(010)-oriented orthorhombic Ga1 In2 Sb3 surface [Imm2, #44], 6.8 Å slab by PET-OMAD-S (machine-learned potential) => surface formation energy 0.46 J/m²
(11-20)-oriented rhombohedral Mg1 N2 Ru1 surface [R3m, #160], 6.5 Å slab by r2SCAN+rVV10 (remark: doubtful: it includes the strain energy of another functional's geometry) => surface formation energy 0.96 J/m²
(11-20)-oriented rhombohedral C1 Si3 surface [R3m, #160], 4.9 Å slab by DFT-LDA (remark: doubtful: it includes the strain energy of another functional's geometry) => surface formation energy 1.28 J/m²
hexagonal manganese bismuth (MnBi) [P6_3/mmc, #194], (11-20) slab, 4.2 Å slab by WC => surface formation energy 0.83 J/m²
(11-20)-oriented rhombohedral Al4 C2 Si1 surface [R-3m, #166], 8.9 Å slab by DFT (PBE) => surface formation energy 1.11 J/m²
AlB2 [P6/mmm], (11-20) surface, 12.0 Å film by PET-OMAD-S (machine-learned potential) => surface formation energy 2.12 J/m²
(11-20)-oriented trigonal Al1 B2 P3 surface [P3m1, #156], 3.4 Å slab by RPBE (remark: doubtful: it includes the strain energy of another functional's geometry) => surface formation energy 0.60 J/m²
delta′-LiAl3 [Pm-3m], (111) surface, 9.3 Å film by DFT (PBEsol) => surface formation energy 0.89 J/m²
orthorhombic titanium monosilicide (TiSi) [Cmmm, #65], (010) slab, 18.8 Å slab by MACE-MPA-0 (machine-learned potential) => surface formation energy 1.22 J/m²
hexagonal aluminum monoxycarbide (Al2CO) [P-6m2, #187], (11-20) slab, 5.2 Å slab by DFT (PBEsol) => surface formation energy 1.42 J/m²
(100)-oriented tetragonal Ga4 Na1 surface [I4/mmm, #139], 8.4 Å slab by PET-OMAD-S (machine-learned potential) => surface formation energy 0.59 J/m²
(11-20)-oriented rhombohedral Ni2 Sc2 Sn1 Te1 surface [R3m, #160], 6.4 Å slab by DFT (PBEsol) => surface formation energy 1.48 J/m²
SrZn2Ag [P4/mmm], (110) surface, 4.9 Å film by r2SCAN meta-GGA => surface formation energy 0.44 J/m²
α-cristobalite GeO2 [P41212], (001) surface, 9.0 Å film by PBE+D3(BJ) (remark: doubtful: it includes the strain energy of another functional's geometry) => surface formation energy 1.51 J/m²
α-NiS [P63/mmc], (10-10) surface, 5.9 Å film by DFT (PBEsol) => surface formation energy 0.53 J/m²
Co2Pd [P-3m1], (11-20) surface, 6.6 Å film by r2SCAN meta-GGA (remark: doubtful: it includes the strain energy of another functional's geometry) => surface formation energy 1.86 J/m²
(101)-oriented tetragonal In2 Ni1 surface [I4/mcm, #140], 10.3 Å slab by PET-OMat-S (machine-learned potential) => surface formation energy 0.64 J/m²
(11-20)-oriented hexagonal Mo1 Ru1 surface [P-6m2, #187], 4.1 Å slab by DFT (PBEsol) => surface formation energy 3.01 J/m²
tetragonal lutetium nickel borocarbide (LuNi2B2C) [I4/mmm, #139], (100) slab, 3.5 Å slab by DFT (PBE) => surface formation energy 2.14 J/m²
(11-20)-oriented rhombohedral ordered In0.6Al0.4P0.6As0.4 surface [R3m, #160], 8.2 Å slab by PBEsol+D3(BJ) (remark: doubtful: it includes the strain energy of another functional's geometry) => surface formation energy 0.88 J/m²
(100)-oriented tetragonal double perovskite Sr2GaSbO6 surface, 8.3 Å slab by WC (remark: doubtful: it includes the strain energy of another functional's geometry) => surface formation energy 1.28 J/m²
(110)-oriented anatase-type zirconium dioxide surface [I4_1/amd, #141], 4.3 Å slab by DFT (PBE) => surface formation energy 1.63 J/m²; vs experiment: ZrO2 (monoclinic, P21/c): mean surface energy 3.4 J/m² (surface enthalpy, anhydrous surface, averaged over facets, calorimetry on nanoparticles)
(11-20)-oriented trigonal Cd3 S2 Se1 surface [P-3m1, #164], 7.7 Å slab by r2SCAN+D4 (remark: doubtful: it includes the strain energy of another functional's geometry) => surface formation energy 0.76 J/m²
PtSTe [P3m1], (11-20) surface, 3.8 Å film by PET-MAD-S 1.6 (machine-learned potential) => surface formation energy 0.53 J/m²